Calculated properties

crystal	case	functional	remark	binding energy Eb of the aluminum 2p3/2 level with respect to the vacuum level of the surface without adsorbates (calibrated to one measured line) [eV]
a-Al₂O₃ (7.2 OH/nm²)	surface Al atom (bonded to 5 O, and to F of the adsorbate; 1.9 Å below the adsorbate-free surface's top heavy atom) beside intact adsorbed XeF2, coverage 0.90 per nm²	PBEsol ΔSCF on r²SCAN+rVV10 geometries	its lab check passed, but had no case like this; one small patch, and a learned potential made the glass; the surface is metastable, as it has a lower form; its calibration, in a metal, may not carry over; at best metastable, as a reacted form is lower	79.77